Computed values

| formula | symmetry | functional | result |
|---|---|---|---|
| IrAsSe | P213 | r2SCAN | bulk modulus B0 168 GPa |
| La2InSe | Cmcm | r2SCAN+rVV10 | calculated Eg 0.00 eV |
| Ag2PbRuBr8 | P2/m | r2SCAN+rVV10 | magnitude of ms(Ru) with SOC 0.97 μ_B |
| La2YAl3 | Cmmm | r2SCAN | La 5d partial density of states at the Fermi level per eV per La atom 0.37; La 4f partial density of states at the Fermi level per eV per La atom 0.073; Y 4d partial density of states at the Fermi level per eV per Y atom 0.33; Al 3p partial density of states at the Fermi level per eV per Al atom 0.17 |
| La3Ir2 | R-3, rhombohedral | r2SCAN | nearest-neighbour bond length d(La–Ir) 2.92 Å |
| BaCu9Ge4 | I4/mcm, tetragonal | r2SCAN | average Bader charge of Ba 1.24 e; average Bader charge of Cu -0.04 e; average Bader charge of Ge -0.23 e |
| HoCuS2 | Pnma, orthorhombic | r2SCAN | electric field gradient Vzz at Cu -3.03 ×10²¹ V/m²; electric field gradient asymmetry η at the copper nucleus 0.05; unsigned quadrupole coupling constant (QCC) of Cu 16.1 MHz; highest ν_NQR(Cu) 8.06 MHz |
| Sc5GeO5 | C2/m, monoclinic | r2SCAN | absorption cross section per unit volume of a small sphere in water from 400 to 700 nm 8.9 μm²/μm³; absorption cross section per unit volume of a small sphere in water from 700 to 1350 nm 10 μm²/μm³ |
| Zr6InSn | P-6m2, hexagonal | r2SCAN | R at λ = 450 nm 52 %; R at λ = 550 nm 55 %; R at λ = 633 nm 54 %; R at λ = 650 nm 54 % |
| Ba3Sr2Ca2In4 | P-3m1, trigonal | r2SCAN | net magnetization 0.00 μB/atom |
| Sc8Ni2Ir | C2/m, monoclinic | r2SCAN | R at λ = 450 nm 46 %; R at λ = 550 nm 45 %; R at λ = 633 nm 49 %; R at λ = 650 nm 49 % |
| KNaLiBr3 | P21/m, monoclinic | r2SCAN+rVV10 shifted to the HSE06 gap | refractive index n (λ → ∞) 1.65; electronic part of the relative permittivity (εel) 2.72; refractive index at 589 nm 1.67; Δn (long-wavelength limit) 0.005; birefringence at 589 nm 0.005; Abbe number 38 |